Calculated properties

When PdCu in P4/mmm (on the lattice of AuCu) is calculated with HISS+SOC, the average DOS within approximately ±0.2 eV of the Fermi level is 0.294 states/eV per atom and the mean Fermi speed is 9.957 10⁵ m/s. We ran BLYP on CMo₂Si₂Sr in P4/mmm and found that its average DOS within approximately ±0.2 eV of the Fermi level is 0.526 states/eV per atom. We ran DFT-PBEsol on WMoPt2Al4 in Pmmm and found that its average DOS within approximately ±0.2 eV of the Fermi level is 0.704 states/eV per atom, its Hill shear modulus is 66.89 GPa, its isotropic Young's modulus in the Voigt–Reuss–Hill (VRH) scheme is 179.8 GPa, its Poisson's ratio from the Hill-averaged bulk and shear moduli is 0.344, its speed of sound (longitudinal, polycrystalline) is 5.067 km/s and its polycrystalline shear wave velocity is 2.472 km/s. We ran HISS on ordered Pt₂Ge₀.₅Si₀.₅ in P4/mmm and found that its average DOS within approximately ±0.2 eV of the Fermi level is 0.188 states/eV per atom. When AgGaHf₄ in I422 is calculated with revTPSS, the average DOS within approximately ±0.2 eV of the Fermi level is 1.048 states/eV per atom. When AgHfZnZr in P4mm is calculated with r2SCAN+SOC, the average DOS within approximately ±0.2 eV of the Fermi level is 0.369 states/eV per atom and the mean Fermi speed is 4.897 10⁵ m/s. We ran OFR2 on CNVW in P3m1 (uniaxial strain ε = +1.6% along [11-20]) and found that its average DOS within approximately ±0.2 eV of the Fermi level is 0.201 states/eV per atom and its mean Fermi speed is 2.733 10⁵ m/s. When CuPd₂Sn₂ in P-3m1 (in the Pd₂AgSn₂ lattice) is calculated with BEEF-vdW, the average DOS within approximately ±0.2 eV of the Fermi level is 0.308 states/eV per atom. We ran DFT (LDA) on Al₄N₂PSb in P-4m2 and found that its average DOS within approximately ±0.2 eV of the Fermi level is 0.209 states/eV per atom. When In₃Pd₂ in P-3m1 (under biaxial strain of -1.6% in the (0001) plane) is calculated with HSE03, the average DOS within approximately ±0.2 eV of the Fermi level is 0.249 states/eV per atom. We ran DFT-PBEsol on ZrCu2In in Fm-3m (at 2 GPa) and found that its average DOS within approximately ±0.2 eV of the Fermi level is 0.325 states/eV per atom, its mean Fermi speed is 6.955 10⁵ m/s, its Hill shear modulus is 58.78 GPa, its isotropic Young's modulus in the Voigt–Reuss–Hill (VRH) scheme is 155.0 GPa, its C11 is 188.9 GPa and its C12 is 119.0 GPa. We ran WC on Ag₂SSnTe₂ in P3m1 and found that its average DOS within approximately ±0.2 eV of the Fermi level is 0.606 states/eV per atom.